Calculated properties

the gas-phase dissociative ionization e⁻ + GeMe2(SiH3) → GeMe2⁺ + SiH3 + 2 e⁻ was studied in PBE0-D3(BJ)//ωB97X-D3(BJ) (remark: not checked against measurements), where its 0 K thermochemical threshold energy equals 9.74 eV.
Within a mean-field microkinetic model on optB88-vdW//rev-vdW-DF2 (worse than guessing on published processes), thermal ALD of NiSi on Ni/Si-terminated NiSi(111) using Ni(CO)4 and then Si2H6 (doses: 10 Pa for 2 s then 100 Pa for 10 s, with 5 s purges) (remark: this model missed its lab check; growth from the precursor alone may be false; the model has no sink for the precursor's carbon, so any that stays limits growth; unlimited, CVD-like growth from an endless supply of gas, off the film's composition, with solid C favoured; the amount may depend on the film's assumed reach) is found to have a net growth per cycle (GPC) of Ni at 300 °C of 61 atoms/nm², a net growth per cycle (GPC) of Si at 300 °C of 120 atoms/nm², a net growth per cycle (GPC) of Ni at 400 °C of 91 atoms/nm² and a net growth per cycle (GPC) of Si at 400 °C of 180 atoms/nm².
Within r2SCAN+rVV10 with HSE06 band edges, a F dopant on a Sb site (F_Sb) in aluminum antimonide (AlSb) is found to have a no-phonon line energy for hole trapping by the defect in charge state -2 of 1.06 eV, a Franck–Condon relaxation energy on hole trapping by the -2 charge state of 0.23 eV, an average vibrational quantum for hole capture by a center of charge -2 of 17 meV, a S (Huang–Rhys, lower bound) for h⁺ capture at q = -2 of 13.7, a classical energy barrier for hole capture by multiphonon emission at charge -2 of 0.76 eV and a full width at half maximum of the emission band at 300 K for hole capture at charge -2 of 0.26 eV.
An O atom (bonded to 3 Ga at 1.82 to 2.00 Å) in amorphous form of Ga2O3 (quenched, defect-free, sample ID 3) was studied in r2SCAN with semicore states (remark: such values missed their lab check; a learned potential made the glass), where its ¹⁷O C_Q equals 6.00 MHz.
Within scalar-relativistic PBE0, an isolated pair of neutral O and F atoms (lowest electronic state found, classical scattering by the repulsive part of the potential, by centre-of-mass energy) (remark: not checked against measurements; the basis may hold a barely bound electron too tightly) is found to have a transport cross section at 100 eV of 1.32 Å², a transport cross section at 300 eV of 0.748 Å², a transport cross section at 1000 eV of 0.323 Å² and a transport cross section at 3000 eV of 0.114 Å².
Within HSE06 (relaxed in HSE06), an O vacancy holding two H in amorphous InGaZnO4 (cooled at 3 K/ps) (remark: a learned potential made the glass; not checked against measurements; the RPA puts such levels lower in energy) is found to have a standard deviation among sites of the thermodynamic charge transition level (+2/0) of 0.18 eV and a SD of the (+2/0) CTL over sites, with any downhill hop taken in both charge states of 0.22 eV.
LiPt7 [Fm-3m, no. 225] (monocrystalline, zero surface specularity, mean over crystallographic orientations) was studied in RPBE + a Boltzmann size-effect model (remark: not checked against measurements; its bulk resistivity comes from a calculation that missed its lab check), where its electrical resistivity at T = 295 K for a square cross-section interconnect line with 5 nm width equals 23.0 μΩ cm, its electrical resistivity at T = 295 K for a square cross-section interconnect line with 10 nm width equals 17.2 μΩ cm, its electrical resistivity at T = 295 K for a square cross-section interconnect line with 20 nm width equals 14.3 μΩ cm and its electrical resistivity at T = 295 K for a square cross-section interconnect line with 50 nm width equals 12.6 μΩ cm.
the fourth intermediate in the aqueous oxidation of the Ge-Ge bond of GeF3-GeH3 (a cluster model of germanium) by HO2⁻ (3 further explicit waters, etchant at 1 mol/L, multistep oxidation; at this point: adduct) was studied in B3LYP-D4/C-PCM, where its germanium–germanium separation along the bond to the leaving group equals 2.443 Å, its Ge–O distance to the incoming group equals 2.065 Å and its ∠(new ligand–central atom–leaving group) equals 92 deg.
Within HSE06 on r2SCAN geometries, an In atom (neighbours O at 2.10, 2.11, 2.18, 2.21 and 2.32 Å; nearest metal In at 3.09 Å; 2.02 Å from the defect) at an O vacancy (charge +1; the missing O was bonded to 2 In and 1 Ga; nearest metals Ga at 1.7 Å, In at 2.0 Å, In at 2.1 Å, In at 3.1 Å and Ga at 3.2 Å) in amorphous In-Ga-Zn-O (In:Ga:Zn = 4:2:3) (remark: not checked against measurements; a learned potential made the glass; this method's Ga and In couplings were 30 to 70% too small in two measured radicals; the isotropic part lacks core polarization; this form is never the stable one in HSE06) is found to have an A_iso(¹¹⁵In) of 660 MHz, a smallest-magnitude principal value of the ¹¹⁵In hyperfine tensor of 624 MHz, a ¹¹⁵In hyperfine coupling tensor principal component (intermediate in magnitude) of 627 MHz and a ¹¹⁵In A-tensor principal value (largest by absolute value) of 730 MHz.
Within optB88-vdW//r2SCAN+rVV10, the reaction CoCp(CO)2 → Co(C5H5)(CO)* + CO* (CoCp(CO)2 = dicarbonyl(cyclopentadienyl)cobalt) at a full inhibitor layer of bis(dimethylamino)dimethylsilane (bound by SiMe2(NMe2)2 → SiC6H17N2* + ½ H2; 1.9 per nm²), less one molecule per cell, on bare Ru(0001) (1.57 nm² cell) (remark: not checked against measurements) is found to have a ΔE_r for forming the adsorbed products from the non-interacting reactants of -3.40 eV.
an isolated pair of neutral Ar and Sn atoms (lowest electronic state found, relative to the separate atoms) was studied in scalar-relativistic MP2 (remark: not checked against measurements), where its interaction energy ΔE_int at 2 Å equals 3.636 eV, its interaction energy ΔE_int at 2.2 Å equals 1.706 eV, its interaction energy ΔE_int at 2.4 Å equals 0.764 eV, its interaction energy ΔE_int at 2.6 Å equals 0.305 eV, its interaction energy ΔE_int at 2.8 Å equals 0.087 eV and its interaction energy ΔE_int at 3 Å equals -0.010 eV.
the reaction Ru(Me-amd)2(CO)2* → Ru(Me-amd)2(CO)* + CO* on Ru/Si-terminated CsCl-type RuSi(110) (Me-amd: N,N'-dimethylacetamidinate) was studied in rev-vdW-DF2 (remark: this method puts whole depositions too far uphill), where its reaction energy for separately adsorbed reactants and products equals -2.85 eV.